Task: estimate the r2SCAN ΔSCF on r2SCAN+rVV10 geometries result for a Si atom (in H2ISi; bonded to 2 H and I, and to Ti of the surface) of the adsorbed product of the step SiH2I2 → SiH2I* + I* on bare TiN(100) surface (0.86 nm⁻² coverage) (remark: not checked against measurements; the program warned about the relaxation's electronic state; the product may have lower forms).
Answer: Si 2p3/2 CLS (reference: Si bonded to 2 H and 2 I in SiH2I2 gas, adsorbate-free surface WF added) -5.15 eV, ΔEB(Si 2p3/2), initial-state part (vs. Si bound to 2 H and 2 I in gas-phase SiH2I2, adsorbate-free surface WF added) -2.76 eV and final-state (screening) part of the Si 2p3/2 shift (relative to Si bonded to 2 H and 2 I in gaseous SiH2I2, after adding the adsorbate-free surface's work function) -2.39 eV

Q: What does PBEsol ΔSCF on r2SCAN+rVV10 geometries give for a Si atom (in C4H13N2Si; bonded to H and 2 N, and to O of the surface) of the adsorbed product of the step O-H* + SiH(NMe2)3 → O-SiH(NMe2)2* + HNMe2 on hydroxylated wurtzite ZnO(0001), with 5.6 bridging OH per nm² (coverage 0.92 per nm²) (remark: not checked against measurements; the slab has an unscreened polarization field; the product may have lower forms)?
A: The Si 2p3/2 core-level binding energy shift relative to Si bonded to H and 3 N in SiH(NMe2)3 vapor is -1.58 eV.

Task: estimate the RPBE ΔSCF on r2SCAN+rVV10 geometries result for a Si atom (in H6NSi3; bonded to 2 H and N, and to 3 Pd of the surface; one of 3 alike) of reacted trisilylamine (split into H6NSi3 (on Pd) and 3 × H (on Pd)) on Pd(111) (clean surface) (0.95 nm⁻² coverage) (remark: not checked against measurements; other products may be lower).
Answer: Si 2p3/2 CLS (reference: Si bonded to 3 H and N in SiH3(NSi2H6) gas, WF of the adsorbate-free surface added) -1.82 eV